Calculated properties

BaGeB2Se6 (P1, #1) was studied in r2SCAN, where its m*h (20° off [111]) equals 0.61 m₀, its m*h (17° off [1−11]) equals 2.1 m₀ and its m*h (20° off [10−1]) equals 5.2 m₀.
iridium(IV) fluoride (IrF4) (P2_1/c, #14) was studied in r2SCAN+rVV10, where its effective hole mass parallel to b equals 7.9 m₀ and its effective mass of holes in the c direction equals 10 m₀.
K2Fe(HPO4)(H2PO4)F2 (P2_1, #4) was studied in r2SCAN+U, where its effective hole mass parallel to b equals 3.5 m₀, its mh at 8° to [100] equals 5.3 m₀ and its m* of holes at 8° from the normal to (001) equals 29 m₀.
Within r2SCAN, Ba4Ti3O10 (Fmm2, #42) is found to have an effective mass of holes in the c direction of 3.3 m₀, an a-axis hole mass mh,a of 3.4 m₀ and an effective hole mass parallel to b of 25 m₀.
Within r2SCAN+rVV10, Rb3VTeSe3 (R3m, #160) is found to have an ab-plane hole mass of 2.1 m₀ and an effective mass of holes in the c direction of 2.2 m₀.
AcCo4O8 (C2/m, #12) was studied in r2SCAN+U, where its hole effective mass mh* at 18° from the (100) normal equals 1.9 m₀, its effective hole mass parallel to b equals 2.4 m₀ and its effective hole mass along a direction tilted 18° from the c axis equals 4.1 m₀.
Within r2SCAN+U, Mn5VO8 (C2/m) is found to have a hole effective mass perpendicular to the ab plane of 2.4 m₀, an effective hole mass parallel to b of 3.5 m₀ and an a-axis hole mass mh,a of 10 m₀.
Within r2SCAN+U+rVV10, MnCl2·H2O (Pnma, #62) is found to have an effective hole mass parallel to b of 0.69 m₀ and an a-axis hole mass mh,a of 36 m₀.
disodium disilicate (Na2Si2O5) (Pna2_1, #33) was studied in r2SCAN, where its a-axis hole mass mh,a equals 6.8 m₀, its effective mass of holes in the c direction equals 8.6 m₀ and its effective hole mass parallel to b equals 11 m₀.
Within r2SCAN+rVV10, HgUBr3 (R-3, #148) is found to have an ab-plane hole mass of 21 m₀.
Within r2SCAN, YSc5N6 (C2/m, #12) is found to have a mh at 34° to [100] of 0.43 m₀, a m* of holes at 34° from the normal to (001) of 0.47 m₀ and an effective hole mass parallel to b of 0.48 m₀.
Within r2SCAN+rVV10, C2H20CdN6O12S2 (P-1, #2) is found to have a hole effective mass mh* at 20° from the (100) normal of 2.7 m₀ and a hole effective mass mh* at 18° from [010] of 12 m₀.
SrFeF5 (Immm, #71) was studied in r2SCAN+U, where its effective mass of holes in the c direction equals 0.90 m₀, its a-axis hole mass mh,a equals 15 m₀ and its effective hole mass parallel to b equals 21 m₀.
silver chromium diselenide (AgCrSe2) (R-3m, #166) was studied in r2SCAN, where its ab-plane hole mass equals 0.40 m₀ and its effective mass of holes in the c direction equals 0.94 m₀.
Within r2SCAN, RbLaTe2O8 (C2/c, #15) is found to have an effective hole mass along a direction tilted 8° from the c axis of 3.2 m₀, a hole effective mass mh* at 8° from the (100) normal of 10 m₀ and an effective hole mass parallel to b of 17 m₀.
AsI (C2/m, #12) was studied in r2SCAN+rVV10, where its mh at 3° to [100] equals 0.34 m₀, its effective hole mass parallel to b equals 1.1 m₀ and its m* of holes at 3° from the normal to (001) equals 1.7 m₀.
Within r2SCAN+U, Co3SnO8 (P6_3mc, #186) is found to have an ab-plane hole mass of 5.6 m₀ and an effective mass of holes in the c direction of 14 m₀.
Within r2SCAN, farringtonite tribasic magnesium phosphate (P2_1/c, #14) is found to have an a-axis hole mass mh,a of 2.6 m₀ and a hole effective mass perpendicular to the ab plane of 27 m₀.
K2Na2CeO4 (C2/m, #12) was studied in r2SCAN, where its m* of holes at 9° from the normal to (001) equals 3.6 m₀ and its effective hole mass parallel to b equals 35 m₀.
Within r2SCAN+rVV10, RbGaZrBr6 (P-31c, #163) is found to have an ab-plane hole mass of 8.2 m₀ and an effective mass of holes in the c direction of 32 m₀.
Ag2PdIrF8 (P-1) was studied in r2SCAN, where its m*h (5° off [1−10]) equals 1.5 m₀ and its m* of holes at 5° from the normal to (001) equals 6.9 m₀.
Within r2SCAN+rVV10, AgBiTeSe (P6_3mc, #186) is found to have an ab-plane hole mass of 2.6 m₀ and an effective mass of holes in the c direction of 0.98 m₀.
Within r2SCAN+rVV10, C13H15FN2O3 (P-1, #2) is found to have a hole effective mass mh* at 5° from [010] of 5.9 m₀ and a mh at 4° to [100] of 12 m₀.
SrLaCuGaO5 (Cm, #8) was studied in r2SCAN, where its mh* normal to the bc plane equals 0.28 m₀ and its effective mass of holes in the c direction equals 0.72 m₀.
Cs2UI2Cl4 (I4/mmm, #139) was studied in r2SCAN+U, where its ab-plane hole mass equals 12 m₀ and its effective mass of holes in the c direction equals 12 m₀.
Within r2SCAN+rVV10, silicon ditelluride (SiTe2) (Ibam, #72) is found to have an effective hole mass parallel to b of 0.74 m₀, an effective mass of holes in the c direction of 0.86 m₀ and an a-axis hole mass mh,a of 1.2 m₀.
CsAcZnO3 (P2_1/m, #11) was studied in r2SCAN, where its effective hole mass parallel to b equals 2.0 m₀, its m* of holes at 3° from the normal to (001) equals 6.1 m₀ and its mh at 3° to [100] equals 11 m₀.
K2NaSb (P63/mmc) was studied in r2SCAN+rVV10, where its ab-plane hole mass equals 1.4 m₀ and its effective mass of holes in the c direction equals 5.2 m₀.
Within r2SCAN, La2CuInSe5 (Pnma) is found to have an effective hole mass parallel to b of 1.0 m₀, an effective mass of holes in the c direction of 3.5 m₀ and an a-axis hole mass mh,a of 6.8 m₀.
Within r2SCAN+rVV10, Cs2BeCrSe4 (Fddd) is found to have an a-axis hole mass mh,a of 1.7 m₀, an effective mass of holes in the c direction of 4.3 m₀ and an effective hole mass parallel to b of 13 m₀.
Ca3BCNBr2 (Pnma, #62) was studied in r2SCAN, where its effective hole mass parallel to b equals 1.3 m₀, its effective mass of holes in the c direction equals 6.7 m₀ and its a-axis hole mass mh,a equals 15 m₀.
CaPb2SnSe4 (P2/m, #10) was studied in r2SCAN+rVV10, where its effective hole mass parallel to b equals 0.090 m₀, its hole effective mass mh* at 14° from the (100) normal equals 0.097 m₀ and its effective hole mass along a direction tilted 14° from the c axis equals 0.10 m₀.